Formula & Space group & Theory & Result & experimental value \\
\hline
tetragonal Ra₂H₂Po & I4/mmm & r2SCAN+rVV10 shifted to the HSE06 gap & static refractive index n(0) 2.35; clamped-ion dielectric permittivity ε(∞) 5.51; 589 nm refractive index 2.56; Δn (long-wavelength limit) 0.000; birefringence at a wavelength of 589 nm 0.062; direct absorption onset at α = 1 μm⁻¹ 2.42 eV & - \\
monoclinic Tl₃AtF₂ & P2₁/m & r2SCAN shifted to the HSE06 gap+SOC & static refractive index n(0) 2.50; clamped-ion dielectric permittivity ε(∞) 6.27; 589 nm refractive index 2.90; Δn (long-wavelength limit) 0.106; birefringence at a wavelength of 589 nm 0.228; direct absorption onset at α = 1 μm⁻¹ 2.34 eV & - \\
monoclinic Rb₅Li₆B₁₁O₂₂ & C2 & r2SCAN shifted to the HSE06 gap & static refractive index n(0) 1.54; clamped-ion dielectric permittivity ε(∞) 2.38; 589 nm refractive index 1.55; Δn (long-wavelength limit) 0.024; birefringence at a wavelength of 589 nm 0.025; Abbe coefficient 76 & - \\
tetragonal Fr₂PtH₄ & I4/mmm & r2SCAN shifted to the HSE06 gap+SOC & static refractive index n(0) 1.83; clamped-ion dielectric permittivity ε(∞) 3.36; 589 nm refractive index 1.90; Δn (long-wavelength limit) 0.005; birefringence at a wavelength of 589 nm 0.036; Abbe coefficient 15 & - \\
monoclinic VSe₄ & C2/c & r2SCAN+rVV10 shifted to the HSE06 gap & static refractive index n(0) 2.94; clamped-ion dielectric permittivity ε(∞) 8.63; 589 nm refractive index 3.52; Δn (long-wavelength limit) 0.128; birefringence at a wavelength of 589 nm 0.178; direct absorption onset at α = 1 μm⁻¹ 1.65 eV & - \\
monoclinic Rb₃Y₂SbTe₆ & C2/m & r2SCAN+rVV10 shifted to the HSE06 gap & static refractive index n(0) 2.74; clamped-ion dielectric permittivity ε(∞) 7.52; 589 nm refractive index 3.25; Δn (long-wavelength limit) 0.260; birefringence at a wavelength of 589 nm 0.551; direct absorption onset at α = 1 μm⁻¹ 2.58 eV & - \\
MoO3 & Pc & r2SCAN+rVV10 shifted to the HSE06 gap & static refractive index n(0) 2.42; clamped-ion dielectric permittivity ε(∞) 5.86; 589 nm refractive index 2.56; Δn (long-wavelength limit) 0.339; birefringence at a wavelength of 589 nm 0.422; direct absorption onset at α = 1 μm⁻¹ 3.38 eV & MoO3 (Pnma): refractive index 2.3, electronic permittivity 5.7 \\
monoclinic C₅H₁₂N₂O₃ & P2/c & r2SCAN+rVV10 shifted to the HSE06 gap & static refractive index n(0) 1.56; clamped-ion dielectric permittivity ε(∞) 2.44; 589 nm refractive index 1.57; Δn (long-wavelength limit) 0.069; birefringence at a wavelength of 589 nm 0.073; Abbe coefficient 65 & - \\
monoclinic CsMgMnBr₅ & C2/c & r2SCAN+U+rVV10 shifted to the HSE06 gap & static refractive index n(0) 1.77; clamped-ion dielectric permittivity ε(∞) 3.15; 589 nm refractive index 1.81; Δn (long-wavelength limit) 0.031; birefringence at a wavelength of 589 nm 0.035; Abbe coefficient 32 & - \\
hexagonal WO₃ & P6₃cm & r2SCAN shifted to the HSE06 gap & static refractive index n(0) 2.16; clamped-ion dielectric permittivity ε(∞) 4.65; 589 nm refractive index 2.24; Δn (long-wavelength limit) 0.034; birefringence at a wavelength of 589 nm 0.042; Abbe coefficient 18 & WO3 (P21/c): refractive index 2.5 (single crystal, 298 K, mean of principal indices, modified Chaulnes method), electronic permittivity 5 (300 K), size of the birefringence 0.42 (single crystal, 298 K, maximum birefringence, modified Chaulnes method) \\
orthorhombic Y₂O₂(CO₃) & Cmcm & r2SCAN shifted to the HSE06 gap & static refractive index n(0) 1.83; clamped-ion dielectric permittivity ε(∞) 3.34; 589 nm refractive index 1.85; Δn (long-wavelength limit) 0.095; birefringence at a wavelength of 589 nm 0.100; Abbe coefficient 54 & - \\
monoclinic Tl₂FePu₃O₁₂ & C2/m & r2SCAN shifted to the HSE06 gap & static refractive index n(0) 2.41; clamped-ion dielectric permittivity ε(∞) 5.79; 589 nm refractive index 2.97; Δn (long-wavelength limit) 0.178; birefringence at a wavelength of 589 nm 0.762; direct absorption onset at α = 1 μm⁻¹ 2.12 eV & - \\
trigonal ordered Rb₁.₅Na₀.₅CoBr₄ & P3̄m1 & r2SCAN+U+rVV10 shifted to the HSE06 gap & static refractive index n(0) 1.70; clamped-ion dielectric permittivity ε(∞) 2.88; 589 nm refractive index 1.73; Δn (long-wavelength limit) 0.033; birefringence at a wavelength of 589 nm 0.036; Abbe coefficient 31 & - \\
orthorhombic RbFeSeS & Immm & r2SCAN+rVV10 shifted to the HSE06 gap & static refractive index n(0) 2.29; clamped-ion dielectric permittivity ε(∞) 5.23; 589 nm refractive index 2.57; Δn (long-wavelength limit) 0.246; birefringence at a wavelength of 589 nm 0.319; direct absorption onset at α = 1 μm⁻¹ 2.49 eV & - \\
SnTeS4 & P2/m & r2SCAN+rVV10 shifted to the HSE06 gap & static refractive index n(0) 3.37; clamped-ion dielectric permittivity ε(∞) 11.4; 589 nm refractive index 4.17; Δn (long-wavelength limit) 0.428; birefringence at a wavelength of 589 nm 1.199; direct absorption onset at α = 1 μm⁻¹ 1.68 eV & - \\
Cs2HI & R-3m & r2SCAN+rVV10 shifted to the HSE06 gap & static refractive index n(0) 1.71; clamped-ion dielectric permittivity ε(∞) 2.93; 589 nm refractive index 1.75; Δn (long-wavelength limit) 0.025; birefringence at a wavelength of 589 nm 0.029; Abbe coefficient 23 & - \\